Relaxed structures from a DFT study of interstitial Cr in Bi3SbTe6 (R-3m)

They can include metastable forms and reference structures, such as a clean host or a free molecule. Learned potentials proposed many of the starting structures, and made any amorphous part.

A periodic cell (Bi18CrSb6Te36, net moment 4 μB), relaxed in HSE06:
61
Lattice="-4.3691 -2.5225 -10.4233 8.7383 5.045 -10.4233 0 -15.1351 0" pbc="T T T"
Sb 4.359 -7.576 -18.812
Bi 4.413 -0.052 -18.849
Te 2.244 -6.341 -17.155
Te 4.369 -10.017 -17.136
Te 4.369 -2.531 -17.075
Te 2.235 1.291 -17.112
Te 0.008 -5.076 -14.219
Te 4.364 -5.096 -14.151
Te 4.398 2.54 -14.209
Te -0.004 -12.696 -14.137
Te 2.264 -8.815 -14.136
Te 6.503 -8.79 -14.14
Te 2.11 -1.222 -14.138
Te 6.604 -1.199 -14.137
Bi -2.218 -11.319 -12.476
Bi 0.01 -7.586 -12.491
Bi -2.14 -3.807 -12.473
Bi 2.196 -3.828 -12.477
Bi 6.542 -3.765 -12.492
Bi 6.58 3.798 -12.461
Bi 2.249 -11.35 -12.448
Sb 4.393 -7.615 -12.4
Bi 4.402 0.056 -12.448
Sb 0.057 0.033 -12.322
Te -2.182 -13.87 -10.416
Te 0.002 -10.109 -10.427
Te 4.377 -10.065 -10.448
Te -2.174 -6.311 -10.437
Te 2.189 -6.304 -10.438
Te 6.555 -6.294 -10.436
Te 0.005 -2.523 -10.417
Te 4.353 -2.51 -10.427
Te 2.16 1.247 -10.433
Te 6.578 1.255 -10.447
Bi -0.049 -12.648 -8.385
Bi -2.208 -8.841 -8.403
Bi 2.18 -8.776 -8.428
Bi 6.529 -8.764 -8.426
Bi 4.347 -5.058 -8.404
Sb -0.013 -5.049 -8.39
Bi -2.182 -1.26 -8.397
Bi 2.129 -1.285 -8.386
Bi 6.596 -1.292 -8.428
Sb 4.35 2.512 -8.175
Te -2.257 -11.379 -6.699
Te 4.363 -7.559 -6.651
Te 0.001 -7.498 -6.731
Te -2.121 -3.82 -6.712
Te 2.125 -3.833 -6.701
Te 2.093 -11.272 -6.633
Te 4.391 -0.121 -6.634
Te -0.016 -0.009 -6.631
Cr 4.349 2.511 -5.371
Te -0.021 -10.07 -3.795
Te 2.23 -13.846 -3.745
Te 2.137 -6.284 -3.727
Te 0.009 -2.587 -3.717
Bi 0.001 -12.563 -2.049
Sb -0.03 -5.002 -1.976
Te 0.003 -7.565 -0.014
Te 0.01 0.006 -0.011

A periodic cell (Bi18CrSb6Te36, charge +4), relaxed in HSE06:
61
Lattice="-4.3691 -2.5225 -10.4233 8.7383 5.045 -10.4233 0 -15.1351 0" pbc="T T T"
Sb 4.335 -7.539 -18.751
Bi 4.457 -0.068 -18.83
Te 1.956 1.131 -17.154
Te 4.323 -10.023 -17.075
Te 2.235 -6.287 -17.115
Te 4.414 -2.543 -17.098
Te 4.443 2.561 -14.257
Te 2.255 -8.792 -14.186
Te 6.519 -8.754 -14.196
Te -0.006 -5.093 -14.178
Te 4.33 -5.076 -14.161
Te 6.611 -1.217 -14.179
Te 0.012 -12.909 -14.097
Te 1.959 -1.116 -14.128
Bi 2.35 -11.305 -12.46
Bi 0.042 -7.632 -12.462
Sb 4.363 -7.522 -12.517
Bi 2.131 -3.808 -12.467
Bi 6.508 -3.716 -12.459
Bi 4.445 0.112 -12.485
Bi 6.628 3.819 -12.521
Bi -2.273 -11.372 -12.432
Bi -2.168 -3.891 -12.444
Sb 0.02 -0.024 -12.161
Te 4.368 -10.089 -10.523
Te 6.554 1.251 -10.514
Te 0.026 -10.137 -10.427
Te -2.198 -6.282 -10.424
Te 2.181 -6.302 -10.422
Te 6.569 -6.332 -10.424
Te -4.363 -2.529 -10.425
Te 4.35 -2.492 -10.427
Te 2.185 1.258 -10.421
Te -2.179 -13.871 -10.325
Te 0.014 -2.529 -10.332
Sb 4.387 2.493 -8.677
Bi -0.121 -12.732 -8.385
Bi -2.15 -8.896 -8.388
Bi 2.244 -8.745 -8.434
Bi 6.54 -8.719 -8.387
Bi 4.334 -4.971 -8.392
Bi 2.052 -1.272 -8.362
Bi 6.613 -1.233 -8.398
Sb 0.006 -5.094 -8.323
Bi -2.249 -1.308 -8.328
Te 2.437 -11.503 -6.75
Te -2.253 -11.391 -6.66
Te 0.046 -7.534 -6.699
Te 4.375 -7.521 -6.675
Te -2.147 -3.859 -6.653
Te 2.118 -3.813 -6.667
Te 4.361 0.268 -6.717
Te -0.069 -0.044 -6.59
Cr 4.319 -12.542 -5.22
Te -0.041 -10.074 -3.756
Te 0.049 -2.592 -3.771
Te 2.132 -6.33 -3.727
Te 2.412 1.392 -3.689
Sb 0.04 -5.074 -2.099
Bi -0.083 -12.546 -2.039
Te 0 -7.562 -0.002

A periodic cell (Bi18CrSb6Te36, charge +4, net moment 2 μB), relaxed in HSE06 with forces of up to 0.15 eV/Å left:
61
Lattice="-4.3691 -2.5225 -10.4233 8.7383 5.045 -10.4233 0 -15.1351 0" pbc="T T T"
Sb 4.326 -7.536 -18.758
Bi 4.463 -0.073 -18.836
Te 2.019 1.161 -17.21
Te 4.319 -10.017 -17.085
Te 2.233 -6.293 -17.109
Te 4.401 -2.542 -17.082
Te 4.439 2.559 -14.253
Te 2.265 -8.79 -14.184
Te 6.515 -8.748 -14.184
Te 0 -5.079 -14.193
Te 4.336 -5.078 -14.165
Te 6.628 -1.211 -14.188
Te 0.02 -12.805 -14.078
Te 2.026 -1.155 -14.084
Bi 2.341 -11.308 -12.457
Bi 0.046 -7.626 -12.472
Sb 4.364 -7.511 -12.51
Bi 2.132 -3.818 -12.454
Bi 6.517 -3.712 -12.469
Bi 4.466 0.104 -12.473
Bi 6.621 3.817 -12.505
Bi -2.26 -11.378 -12.441
Bi -2.168 -3.901 -12.435
Sb 0.009 0.004 -12.193
Te 4.374 -10.081 -10.511
Te 6.562 1.258 -10.506
Te 0.02 -10.124 -10.426
Te -2.187 -6.301 -10.424
Te 2.185 -6.308 -10.42
Te 6.557 -6.312 -10.424
Te 4.351 -2.491 -10.426
Te 2.185 1.26 -10.424
Te -2.191 -13.873 -10.339
Te 0.001 -2.531 -10.343
Sb 4.362 2.515 -8.649
Bi -0.111 -12.726 -8.389
Bi -2.155 -8.897 -8.377
Bi 2.243 -8.766 -8.419
Bi 6.534 -8.715 -8.395
Bi 4.326 -4.977 -8.381
Bi 2.05 -1.291 -8.374
Bi 6.618 -1.236 -8.408
Sb 0.008 -5.1 -8.328
Bi -2.245 -1.3 -8.345
Te 2.344 -11.462 -6.771
Te 4.359 0.192 -6.766
Te -2.257 -11.399 -6.663
Te 0.039 -7.537 -6.69
Te 4.372 -7.524 -6.658
Te -2.141 -3.861 -6.662
Te 2.105 -3.821 -6.659
Te -0.065 -0.043 -6.596
Cr 4.346 -12.582 -5.214
Te -0.039 -10.071 -3.772
Te 0.048 -2.6 -3.763
Te 2.139 -6.325 -3.735
Te 2.353 1.351 -3.637
Sb 0.046 -5.079 -2.093
Bi -0.085 -12.539 -2.031
Te 0.002 -7.57 -0.004
Te 0.002 -0.001 -0.002

A periodic cell (Bi18CrSb6Te36, charge -2, net moment 4 μB), relaxed in HSE06 with forces of up to 0.13 eV/Å left:
61
Lattice="-4.3691 -2.5225 -10.4233 8.7383 5.045 -10.4233 0 -15.1351 0" pbc="T T T"
Sb 4.364 -7.602 -18.867
Bi 4.331 -0.012 -18.755
Te 2.251 -6.371 -17.151
Te 4.392 -9.996 -17.149
Te 4.346 -2.558 -17.004
Te 2.41 -13.729 -16.88
Te 0.007 -12.644 -14.179
Te 4.443 -12.529 -14.169
Te 0.011 -5.086 -14.225
Te 4.381 -5.085 -14.211
Te 2.14 -1.154 -14.195
Te 2.255 -8.788 -14.125
Te 6.49 -8.781 -14.144
Te 6.616 -1.192 -14.134
Bi -2.212 -11.328 -12.466
Bi 2.239 -11.323 -12.453
Bi -0.031 -7.571 -12.455
Bi 2.231 -3.893 -12.494
Bi 6.529 -3.803 -12.486
Bi -2.149 -3.745 -12.517
Bi 4.42 0.05 -12.467
Bi 6.584 -11.316 -12.396
Sb 4.409 -7.642 -12.374
Sb 0.158 0.049 -12.375
Te 2.192 -6.309 -10.452
Te 6.575 -6.321 -10.46
Te 2.115 1.213 -10.479
Te -2.19 -13.885 -10.424
Te -0.022 -10.129 -10.397
Te 4.356 -10.083 -10.409
Te -2.202 -6.285 -10.431
Te -4.339 -2.523 -10.404
Te 0.023 -2.525 -10.428
Te 4.363 -2.502 -10.446
Te 8.729 -2.513 -10.435
Te 6.541 1.282 -10.414
Bi -0.094 -12.643 -8.359
Bi -2.23 -8.788 -8.426
Bi 2.144 -8.733 -8.418
Bi 4.395 -5.082 -8.445
Sb -0.026 -5.039 -8.403
Bi -2.162 -1.272 -8.439
Bi 2.126 -1.311 -8.372
Bi 6.556 -1.279 -8.379
Sb 4.114 -12.619 -8.274
Bi 6.551 -8.847 -8.348
Te -2.278 -11.385 -6.698
Te -0.02 -7.496 -6.701
Te 2.131 -3.871 -6.72
Te -2.096 -3.844 -6.713
Te 2.122 -11.384 -6.616
Te 4.352 -7.569 -6.646
Te -0.028 -0.058 -6.623
Te 4.357 -0.14 -6.587
Cr 4.494 2.568 -5.453
Te 2.21 1.269 -3.944
Te -0.016 -10.076 -3.808
Te 2.092 -6.258 -3.719
Te -0.007 -2.586 -3.693
Bi 0.072 -12.628 -2.113
Sb -0.024 -4.987 -1.941

A periodic cell (Bi18CrSb6Te36, charge -4, net moment 2 μB), relaxed in HSE06:
61
Lattice="-4.3691 -2.5225 -10.4233 8.7383 5.045 -10.4233 0 -15.1351 0" pbc="T T T"
Te 4.375 -12.606 -20.821
Sb 4.429 -7.563 -18.819
Bi 4.266 -0.037 -18.832
Te 2.056 -13.903 -17.155
Te 2.274 -6.31 -17.166
Te 4.353 -10.051 -17.12
Te 4.35 -2.552 -17.093
Te 6.785 -1.273 -14.263
Te 2.119 -1.244 -14.254
Te 4.44 2.556 -14.312
Te 0.032 -12.616 -14.207
Te 6.493 -8.789 -14.219
Te 2.253 -8.689 -14.219
Te 4.399 -5.008 -14.233
Te -0.001 -5.171 -14.128
Bi 2.25 -11.335 -12.561
Bi 4.465 0.001 -12.632
Bi -2.174 -11.311 -12.461
Bi 6.569 -11.316 -12.5
Sb 4.422 -7.637 -12.452
Bi 2.219 -3.792 -12.543
Sb 0.135 0.053 -12.477
Bi 0.016 -7.678 -12.364
Bi -2.109 -3.888 -12.362
Bi 6.458 -3.74 -12.42
Te 2.324 1.237 -10.787
Te 4.382 -9.969 -10.557
Te -2.159 -13.914 -10.475
Te 6.538 -6.277 -10.453
Te 0.008 -2.488 -10.455
Te 4.31 -2.423 -10.456
Te 6.52 1.246 -10.515
Te 0.084 -10.208 -10.386
Te -4.351 -10.135 -10.381
Te -2.202 -6.346 -10.416
Te 2.196 -6.269 -10.406
Bi 0.423 -12.949 -8.468
Bi -2.191 -8.949 -8.358
Bi 6.511 -8.846 -8.403
Bi 2.14 -8.737 -8.426
Sb 0.01 -5.007 -8.431
Bi 4.345 -4.996 -8.399
Bi 6.522 -1.27 -8.438
Bi -2.155 -1.249 -8.326
Bi 2.082 -0.981 -8.252
Sb 3.765 -12.407 -8.113
Te -2.141 -11.502 -6.776
Te 0.006 -7.492 -6.728
Te 4.363 -7.497 -6.673
Te -2.174 -3.853 -6.739
Te 2.076 -3.808 -6.738
Cr 2.129 -13.763 -6.387
Te 4.381 -0.405 -6.429
Te 2.144 -10.945 -6.267
Te -0.236 -0.252 -6.136
Te -0.042 -10.03 -3.702
Te 2.178 -6.27 -3.721
Te 0.013 -2.661 -3.708
Te 2.243 1.256 -3.657
Bi 0.044 -12.514 -1.952
Sb -0.024 -5.028 -1.97

A periodic cell (Bi18CrSb6Te36, charge -1, net moment 3 μB), relaxed in HSE06 with forces of up to 0.15 eV/Å left:
61
Lattice="-4.3691 -2.5225 -10.4233 8.7383 5.045 -10.4233 0 -15.1351 0" pbc="T T T"
Sb 4.36 -7.599 -18.836
Bi 4.349 -0.004 -18.783
Te 4.385 -10.004 -17.146
Te 2.245 -6.35 -17.15
Te 4.369 -2.526 -17.064
Te 2.421 1.398 -16.911
Te 0.016 -12.678 -14.155
Te 0.008 -5.073 -14.217
Te 2.134 -1.214 -14.152
Te 4.438 2.561 -14.192
Te 2.262 -8.802 -14.122
Te 6.482 -8.793 -14.127
Te 4.371 -5.129 -14.13
Te 6.614 -1.207 -14.124
Bi -2.206 -11.306 -12.49
Bi 2.249 -11.339 -12.467
Bi -0.01 -7.576 -12.46
Bi -2.151 -3.754 -12.519
Bi 2.213 -3.825 -12.49
Bi 6.541 -3.789 -12.461
Bi 4.412 0.049 -12.467
Sb 4.408 -7.631 -12.368
Bi 6.582 3.801 -12.426
Sb 0.117 0.067 -12.339
Te 2.108 1.214 -10.465
Te -2.183 -13.867 -10.434
Te 0.008 -10.115 -10.425
Te 4.373 -10.113 -10.401
Te -2.188 -6.289 -10.439
Te 2.191 -6.298 -10.441
Te 6.568 -6.318 -10.439
Te -4.35 -2.512 -10.422
Te 0.005 -2.524 -10.433
Te 4.352 -2.502 -10.425
Te 6.536 1.278 -10.402
Bi -0.073 -12.643 -8.38
Bi -2.206 -8.822 -8.417
Bi 2.167 -8.766 -8.412
Bi 6.539 -8.845 -8.36
Bi 4.366 -5.064 -8.419
Sb -0.033 -5.034 -8.413
Bi -2.178 -1.257 -8.421
Bi 2.122 -1.309 -8.377
Bi 6.597 -1.304 -8.411
Sb 4.176 -12.721 -8.271
Te -2.271 -11.371 -6.713
Te 2.095 -11.285 -6.667
Te -0.011 -7.494 -6.727
Te 2.125 -3.853 -6.713
Te -2.102 -3.81 -6.723
Te 4.381 -0.117 -6.658
Te 4.365 -7.562 -6.642
Te -0.029 -0.017 -6.626
Cr 4.426 2.553 -5.437
Te 2.158 1.247 -3.892
Te -0.019 -10.073 -3.792
Te 2.112 -6.261 -3.708
Te -0.005 -2.603 -3.703
Bi 0.041 -12.6 -2.095
Sb -0.033 -4.983 -1.946
Te 0.008 -7.566 -0.018

A periodic cell (Bi18CrSb6Te36, charge +4, net moment 2 μB), relaxed in HSE06:
61
Lattice="-4.3691 -2.5225 -10.4233 8.7383 5.045 -10.4233 0 -15.1351 0" pbc="T T T"
Bi 4.364 -0.003 -19.013
Sb 4.327 -7.508 -18.848
Te 4.38 -9.975 -17.144
Te 2.253 -6.345 -17.117
Te 2.233 1.171 -17.121
Te 4.361 -2.45 -17.047
Cr 4.375 0.009 -15.638
Te 2.288 -8.823 -14.154
Te 6.492 -8.795 -14.168
Te 0.051 -5.026 -14.245
Te 6.504 -1.167 -14.16
Te 4.376 2.458 -14.219
Te -0.037 -12.655 -14.121
Te 4.355 -5.153 -14.135
Te 2.21 -1.17 -14.143
Bi 0.049 -7.568 -12.522
Sb 4.42 -7.624 -12.466
Bi 2.185 -3.836 -12.459
Bi 6.516 -3.804 -12.463
Bi -2.107 -3.744 -12.514
Bi 6.645 3.786 -12.453
Sb -0.071 -15.061 -12.44
Bi 2.153 -11.365 -12.441
Bi -2.226 -11.306 -12.442
Bi 4.372 0.011 -12.263
Te -2.185 -6.349 -10.527
Te -2.171 -13.899 -10.441
Te -0.002 -10.091 -10.424
Te 4.393 -10.1 -10.441
Te 2.168 -6.281 -10.41
Te 6.558 -6.303 -10.429
Te 0 -2.526 -10.425
Te 4.367 -2.521 -10.36
Te 8.713 -2.515 -10.41
Te 6.553 1.262 -10.426
Te 2.184 -13.832 -10.33
Sb 0.081 -5.117 -8.459
Bi -2.191 -16.347 -8.37
Bi 2.223 -8.882 -8.394
Bi -2.15 -8.806 -8.395
Bi 6.593 -8.813 -8.383
Bi 6.46 -1.265 -8.387
Sb 4.265 2.426 -8.43
Bi -0.054 -12.609 -8.324
Bi 4.377 -5.114 -8.337
Bi 2.112 -1.303 -8.335
Te -2.291 -11.357 -6.7
Te 2.228 -11.408 -6.696
Te 0.041 -7.519 -6.736
Te -2.21 -3.876 -6.712
Te 2.09 -3.882 -6.695
Te 4.319 0.051 -6.671
Te -0.047 -15.155 -6.599
Te 4.399 -7.615 -6.64
Te -0.031 -10.042 -3.788
Te 0.048 -2.57 -3.762
Te 2.276 -13.782 -3.748
Te 2.142 -6.255 -3.733
Bi -0.002 -12.539 -2.092
Sb 0.103 -4.946 -2.029
Te 0.003 0.001 -0.065

A periodic cell (Bi18CrSb6Te36, charge +3, net moment 3 μB), relaxed in DD-RSH-CAM:
61
Lattice="-4.3691 -2.5225 -10.4233 8.7383 5.045 -10.4233 0 -15.1351 0" pbc="T T T"
Sb 4.32 -7.535 -18.752
Bi 4.452 -0.049 -18.828
Te 2.132 1.23 -17.222
Te 2.231 -6.287 -17.075
Te 4.383 -2.524 -17.053
Te 4.341 -10.008 -17.049
Te 4.427 2.556 -14.27
Te 2.264 -8.794 -14.207
Te 6.496 -8.763 -14.222
Te -0.005 -5.057 -14.22
Te 4.333 -5.075 -14.198
Te 6.624 -1.211 -14.208
Te 0.011 -12.731 -14.08
Te 2.086 -1.194 -14.082
Bi 2.305 -11.319 -12.46
Bi 0.026 -7.606 -12.489
Sb 4.367 -7.507 -12.518
Bi 6.532 -3.742 -12.488
Bi 4.456 0.088 -12.462
Bi 6.61 3.816 -12.527
Bi -2.238 -11.366 -12.438
Bi -2.182 -3.878 -12.444
Bi 2.146 -3.823 -12.439
Sb -0.005 -0.002 -12.216
Te 4.394 -10.063 -10.484
Te 6.59 1.27 -10.484
Te -2.219 -13.882 -10.365
Te 0.021 -10.124 -10.425
Te -2.162 -6.344 -10.425
Te 2.186 -6.305 -10.425
Te 6.532 -6.267 -10.424
Te -0.023 -2.549 -10.366
Te 4.349 -2.488 -10.425
Te 2.185 1.261 -10.425
Sb 4.375 2.526 -8.632
Bi -0.086 -12.7 -8.388
Bi -2.163 -8.869 -8.36
Bi 2.224 -8.786 -8.414
Bi 6.553 -8.734 -8.402
Bi 4.345 -5.004 -8.361
Bi 2.067 -1.291 -8.386
Bi 6.609 -1.247 -8.413
Sb 0.004 -5.104 -8.329
Bi -2.239 -1.292 -8.323
Te 2.284 -11.417 -6.769
Te 4.361 0.121 -6.767
Te 0.039 -7.537 -6.652
Te -2.253 -11.401 -6.641
Te 4.375 -7.553 -6.63
Te -2.125 -3.848 -6.627
Te 2.106 -3.817 -6.641
Te -0.056 -0.033 -6.579
Cr 4.368 -12.61 -5.213
Te -0.014 -10.088 -3.797
Te 2.139 -6.325 -3.774
Te 0.029 -2.604 -3.799
Te 2.239 1.292 -3.627
Sb 0.05 -5.076 -2.096
Bi -0.08 -12.563 -2.024
Te 0.001 -7.567 -0.001
Te 0.001 0 -0.001

A periodic cell (Bi18CrSb6Te36, charge +2, net moment 4 μB), relaxed in DD-RSH-CAM:
61
Lattice="-4.3691 -2.5225 -10.4233 8.7383 5.045 -10.4233 0 -15.1351 0" pbc="T T T"
Sb 4.335 -7.558 -18.765
Bi 4.428 -0.065 -18.829
Te 2.091 1.208 -17.154
Te 4.35 -10.015 -17.067
Te 2.243 -6.316 -17.088
Te 4.381 -2.539 -17.054
Te 4.397 2.539 -14.254
Te 2.256 -8.799 -14.2
Te 6.499 -8.774 -14.205
Te 0.009 -5.064 -14.22
Te 4.351 -5.1 -14.184
Te 6.616 -1.215 -14.2
Te -0.004 -12.665 -14.086
Te 2.137 -1.238 -14.088
Bi 2.271 -11.326 -12.458
Bi 0.038 -7.594 -12.489
Sb 4.379 -7.532 -12.502
Bi 6.55 -3.737 -12.49
Bi 4.433 0.063 -12.459
Bi 6.596 3.808 -12.513
Bi -2.225 -11.342 -12.429
Bi -2.157 -3.867 -12.443
Bi 2.171 -3.824 -12.43
Sb 0.003 0.002 -12.245
Te 4.387 -10.075 -10.452
Te 6.575 1.27 -10.452
Te -2.204 -13.882 -10.397
Te 0.011 -10.108 -10.425
Te -2.181 -6.311 -10.424
Te 2.186 -6.305 -10.425
Te 6.551 -6.3 -10.425
Te -0.016 -2.536 -10.397
Te 4.359 -2.504 -10.425
Te 2.185 1.262 -10.425
Sb 4.367 2.521 -8.601
Bi -0.063 -12.675 -8.39
Bi -2.18 -8.874 -8.36
Bi 2.2 -8.786 -8.423
Bi 6.527 -8.745 -8.407
Bi 4.333 -5.018 -8.36
Bi 2.1 -1.285 -8.391
Bi 6.598 -1.27 -8.424
Sb -0.009 -5.079 -8.342
Bi -2.224 -1.284 -8.337
Te 2.234 -11.372 -6.762
Te 4.375 0.053 -6.763
Te 0.019 -7.512 -6.665
Te -2.245 -11.397 -6.648
Te 4.361 -7.547 -6.631
Te -2.129 -3.837 -6.644
Te 2.115 -3.813 -6.648
Te -0.026 -0.016 -6.595
Cr 4.368 2.522 -5.214
Te -0.011 -10.072 -3.796
Te 2.128 -6.295 -3.76
Te 0.021 -2.597 -3.782
Te 2.278 1.315 -3.694
Sb 0.035 -5.054 -2.08
Bi -0.058 -12.547 -2.021
Te 0.001 -7.567 -0.002
Te 0.001 0.001 -0.002

A periodic cell (Bi18CrSb6Te36, charge +1, net moment 5 μB), relaxed in DD-RSH-CAM:
61
Lattice="-4.3691 -2.5225 -10.4233 8.7383 5.045 -10.4233 0 -15.1351 0" pbc="T T T"
Sb 4.346 -7.571 -18.79
Bi 4.405 -0.055 -18.831
Te 2.144 1.236 -17.175
Te 4.358 -10.022 -17.085
Te 2.242 -6.333 -17.1
Te 4.373 -2.533 -17.037
Te 4.392 2.535 -14.253
Te 2.245 -8.798 -14.19
Te 6.503 -8.784 -14.188
Te 0.009 -5.058 -14.235
Te 4.365 -5.107 -14.174
Te 6.609 -1.221 -14.191
Te -0.013 -12.672 -14.113
Te 2.128 -1.24 -14.115
Bi 2.254 -11.334 -12.463
Bi 0.03 -7.566 -12.483
Sb 4.386 -7.548 -12.482
Bi 6.571 -3.758 -12.485
Bi 4.418 0.052 -12.463
Bi 6.574 3.796 -12.492
Bi -2.226 -11.335 -12.435
Bi -2.153 -3.842 -12.442
Bi 2.178 -3.826 -12.437
Sb -0.003 -0.001 -12.311
Te -2.195 -13.875 -10.407
Te 0.007 -10.101 -10.425
Te 4.378 -10.079 -10.442
Te -2.174 -6.324 -10.424
Te 2.185 -6.306 -10.425
Te 6.544 -6.287 -10.424
Te -0.007 -2.533 -10.407
Te 4.364 -2.51 -10.425
Te 2.185 1.262 -10.425
Te 6.566 1.263 -10.442
Sb 4.373 2.525 -8.538
Bi -0.047 -12.663 -8.386
Bi -2.201 -8.853 -8.364
Bi 2.192 -8.785 -8.413
Bi 6.524 -8.77 -8.407
Sb -0.016 -5.063 -8.367
Bi 4.34 -5.045 -8.366
Bi -2.204 -1.272 -8.356
Bi 2.117 -1.277 -8.387
Bi 6.596 -1.276 -8.414
Te -2.239 -11.39 -6.658
Te 2.242 -11.371 -6.734
Te 0.005 -7.505 -6.675
Te -2.133 -3.828 -6.661
Te 2.125 -3.813 -6.659
Te 4.383 0.06 -6.736
Te 4.362 -7.554 -6.614
Te -0.021 -0.012 -6.597
Cr 4.369 2.523 -5.213
Te -0.002 -10.078 -3.812
Te 0.013 -2.59 -3.764
Te 2.227 -13.848 -3.674
Te 2.129 -6.278 -3.749
Sb 0.025 -5.041 -2.059
Bi -0.034 -12.557 -2.018
Te 0.001 -7.567 -0.001
Te 0.001 0 -0.001

A periodic cell (Bi18CrSb6Te36, net moment 4 μB), relaxed in DD-RSH-CAM with forces of up to 0.17 eV/Å left:
61
Lattice="-4.3691 -2.5225 -10.4233 8.7383 5.045 -10.4233 0 -15.1351 0" pbc="T T T"
Sb 4.353 -7.57 -18.801
Bi 4.427 -0.047 -18.849
Te 4.37 -10.012 -17.1
Te 2.242 -6.334 -17.114
Te 2.24 1.294 -17.129
Te 4.367 -2.529 -17.046
Te 0.009 -5.071 -14.252
Te 2.276 -8.815 -14.168
Te 6.493 -8.783 -14.178
Te 4.362 -5.101 -14.196
Te 6.611 -1.189 -14.168
Te 4.394 2.538 -14.233
Te 0.001 -12.662 -14.134
Te 2.142 -1.236 -14.133
Bi -2.213 -11.312 -12.483
Bi 0.007 -7.593 -12.509
Bi -2.153 -3.82 -12.474
Bi 2.205 -3.829 -12.484
Bi 6.535 -3.765 -12.51
Bi 6.588 3.803 -12.481
Bi 2.246 -11.339 -12.448
Sb 4.39 -7.607 -12.405
Bi 4.41 0.048 -12.448
Sb 0.05 0.03 -12.31
Te -2.19 -13.871 -10.413
Te 0 -10.105 -10.427
Te 4.384 -10.07 -10.444
Te -2.165 -6.325 -10.438
Te 2.187 -6.306 -10.44
Te 6.548 -6.279 -10.438
Te -4.359 -2.517 -10.434
Te -0.001 -2.529 -10.413
Te 4.356 -2.515 -10.427
Te 2.167 1.25 -10.417
Te 6.577 1.265 -10.443
Bi -0.057 -12.639 -8.38
Bi -2.203 -8.846 -8.389
Bi 2.174 -8.778 -8.422
Bi 6.542 -8.755 -8.426
Sb -0.011 -5.058 -8.378
Bi 4.345 -5.052 -8.389
Bi -2.187 -1.262 -8.383
Bi 2.134 -1.297 -8.38
Bi 6.59 -1.295 -8.422
Sb 4.369 2.523 -8.231
Te -2.266 -11.382 -6.662
Te 0.003 -7.504 -6.691
Te -2.115 -3.822 -6.677
Te 2.117 -3.839 -6.662
Te 2.085 -11.265 -6.639
Te 4.363 -7.565 -6.622
Te 4.392 -0.132 -6.636
Te -0.012 -0.008 -6.607
Cr 4.347 2.509 -5.344
Te -0.018 -10.069 -3.828
Te 2.131 -6.285 -3.771
Te 0.01 -2.598 -3.755
Te 2.199 1.27 -3.735
Bi -0.015 -12.567 -2.051
Sb -0.024 -5.007 -1.982
Te 0.001 -7.566 -0.016

A periodic cell (Bi18CrSb6Te36, charge +4), relaxed in DD-RSH-CAM:
61
Lattice="-4.3691 -2.5225 -10.4233 8.7383 5.045 -10.4233 0 -15.1351 0" pbc="T T T"
Sb 4.334 -7.544 -18.761
Bi 4.436 -0.075 -18.822
Te 2.029 -13.954 -17.176
Te 4.324 -10.023 -17.091
Te 2.243 -6.324 -17.067
Te 4.386 -2.542 -17.025
Te 4.406 -12.589 -14.255
Te 0.01 -5.068 -14.25
Te 2.26 -8.789 -14.223
Te 6.52 -8.756 -14.181
Te 4.357 -5.104 -14.206
Te 6.624 -1.217 -14.218
Te 0 -12.736 -14.091
Te 2.09 -1.189 -14.091
Bi -2.239 -11.349 -12.461
Bi 2.278 -11.318 -12.486
Bi 0.055 -7.611 -12.501
Sb 4.371 -7.525 -12.507
Bi -2.15 -3.878 -12.451
Bi 2.157 -3.822 -12.467
Bi 6.542 -3.726 -12.503
Bi 4.455 0.072 -12.471
Bi 6.605 3.812 -12.49
Sb 0.015 -0.005 -12.225
Te 4.369 -10.097 -10.472
Te 6.56 1.268 -10.463
Te -2.176 -13.877 -10.378
Te 0.002 -10.093 -10.425
Te -2.196 -6.286 -10.424
Te 2.186 -6.3 -10.422
Te 6.56 -6.314 -10.424
Te -0.007 -2.524 -10.386
Te 4.367 -2.516 -10.426
Te 8.734 -2.521 -10.427
Te 2.187 1.255 -10.424
Sb 4.364 2.508 -8.617
Bi -0.072 -12.675 -8.36
Bi 2.212 -8.777 -8.396
Bi 6.51 -8.731 -8.401
Bi -2.231 -1.291 -8.359
Bi 2.081 -1.299 -8.377
Bi 6.605 -1.258 -8.388
Bi -2.174 -8.897 -8.349
Sb 0.001 -5.095 -8.33
Bi 4.327 -5.006 -8.348
Te 2.292 -11.409 -6.756
Te 4.355 0.116 -6.758
Te -2.144 -3.852 -6.659
Te -2.254 -11.394 -6.622
Te 0.007 -7.514 -6.645
Te 4.354 -7.545 -6.601
Te 2.113 -3.823 -6.631
Te -0.036 -0.02 -6.593
Cr 4.367 2.521 -5.215
Te -0.011 -10.067 -3.829
Te 2.137 -6.284 -3.782
Te 0.04 -2.593 -3.765
Te 2.332 -13.782 -3.673
Sb 0.045 -5.072 -2.092
Bi -0.06 -12.527 -2.027
Te 0.001 0.002 -0.002
